First-principles data

AgBr<sub>6</sub>Mo in No. 148 by r2SCAN+U+rVV10 -> magnetization 0.055 T, spin polarization at E<sub>F</sub> 100 %
C<sub>7</sub>H<sub>5</sub>NO<sub>5</sub>Pb in No. 14 by HSE06 -> theoretical band-gap energy 3.7 eV
Cl<sub>2</sub>P<sub>2</sub>S<sub>8</sub>Ti in No. 14 by r2SCAN+rVV10 -> theoretical band-gap energy 1.9 eV
Mn<sub>4</sub>RuW in No. 216 by r2SCAN -> small-sphere absorption in water over the 400–700 nm range 8.8 μm²/μm³, small-sphere absorption in water over the 700–1350 nm range 2.5 μm²/μm³
Sc<sub>2</sub>Zr in No. 12 by r2SCAN -> ρλ along the worst axis 33.5 ×10⁻¹⁶ Ω m², degree of transport spin polarisation 14 %
C<sub>13</sub>H<sub>21</sub>NaO<sub>4</sub> in No. 1 by r2SCAN+rVV10 shifted to the HSE06 gap -> n(589 nm) at 44° from the b axis 1.57, refractive index at 589 nm for light polarized at 3° to a 1.66, principal refractive index at 589 nm (axis inclined 41° to c) 1.70
Ba<sub>2</sub>In<sub>4</sub>NiRh in No. 38 by r2SCAN -> reflectance trough wavelength 520 nm, reflectance at the dip 43 %
C<sub>11</sub>H<sub>8</sub>Br<sub>2</sub> in No. 2 by HSE06 -> theoretical band-gap energy 3.2 eV
IrRh<sub>4</sub>Sn<sub>3</sub>Sr<sub>2</sub> in No. 115 by r2SCAN -> reflectance at a wavelength of 450 nm 47 %, reflectance at a wavelength of 550 nm 52 %, reflectance at a wavelength of 633 nm 56 %, reflectance at a wavelength of 650 nm 57 %
CsCaCrCl6 in P312 by r2SCAN+U+rVV10 -> Ca quadrupolar coupling constant C<sub>Q</sub> (absolute value) 1.40 MHz, position of the highest-frequency peak in the calcium NQR spectrum 0.300 MHz, main component V<sub>zz</sub> of the EFG tensor at Cr -0.144 ×10²¹ V/m², EFG asymmetry parameter η at the Cr site 0.00, Cr quadrupolar coupling constant C<sub>Q</sub> (absolute value) 0.523 MHz, position of the highest-frequency peak in the chromium NQR spectrum 0.262 MHz
CuSn<sub>3</sub>Sr<sub>2</sub> in No. 69 by r2SCAN (remark: metallic, and in good metals electrons carry most of the heat) -> bulk/shear modulus ratio 1.53, speed of longitudinal sound waves 3.88 km/s, v<sub>t</sub> 2.29 km/s, average sound speed v<sub>avg</sub> 2.54 km/s, Debye temp. 244 K, minimum lattice thermal conductivity 0.49 W m-1 K-1
F<sub>6</sub>Tl<sub>2</sub>VZn in No. 225 by r2SCAN+U -> mean net atomic charge of Tl from Bader analysis 0.88 e, mean net atomic charge of Zn from Bader analysis 1.53 e, mean net atomic charge of V from Bader analysis 1.62 e, mean net atomic charge of F from Bader analysis -0.82 e
CsNiInCl6 in P312 by HSE06 -> theoretical band-gap energy 4.7 eV
In<sub>2</sub>S<sub>3</sub>TeZn in No. 1 by r2SCAN+rVV10 -> elastic tensor component C<sub>45</sub> -2.1 GPa, elastic tensor component C<sub>46</sub> 2.0 GPa, elastic tensor component C<sub>56</sub> 1.8 GPa
MgRhIrZn in F-43m by r2SCAN -> shortest Mg–Ir bond length 2.63 Å, shortest Mg–Rh bond length 2.63 Å, shortest Rh–Zn bond length 2.63 Å
La5BiTe5 in C2/m by r2SCAN+rVV10 -> La 5d PDOS at E<sub>F</sub> (states/eV/La atom) 0.63, La 4f PDOS at E<sub>F</sub> (states/eV/La atom) 0.10, Bi 6s PDOS at E<sub>F</sub> (states/eV/Bi atom) 0.002, Bi 6p PDOS at E<sub>F</sub> (states/eV/Bi atom) 0.076, Te 5s PDOS at E<sub>F</sub> (states/eV/Te atom) 0.001, Te 5p PDOS at E<sub>F</sub> (states/eV/Te atom) 0.049